Compound, Symmetry, Case, Functional, Remark, Ionization potential [eV], experiment
Zn2SeS(100), "Pmn2_1, #31", slab thickness = 3.9 Å, GGA-PBEsol, -, 6.15, -
zinc-blende CdSe, F-43m, "(110) surface, 8.6 Å film", DFT-LDA, -, 5.99, "CdSe (wurtzite, P63mc): ionisation energy 6.62 eV ((110) face, photothreshold)"
wurtzite gallium arsenide(11-20), -, slab thickness = 8.1 Å, r²SCAN, -, 5.45, GaAs (F-43m): ionisation energy 5.47 eV (vacuum-cleaved surface)
SnSi2Ge3, Imm2, "(010) surface, 18.2 Å film, hydrogen-capped", GGA-PBEsol, -, 4.14, -
Al2AsBi(11-20), "P3m1, #156", slab thickness = 10.7 Å, LAK, -, 4.64, -
2H-WSSe, "P6_3mc, #186", "freestanding sheet, 3-layer", rev-vdW-DF2, doubtful, 3.78, -
In3GaP4, Cm, "(010) surface, 6.1 Å film", GGA-PBEsol, -, 5.25, -
Al2AsSb, R3m, "(11-20) surface, 6.3 Å film", GGA-PBE, -, 5.07, -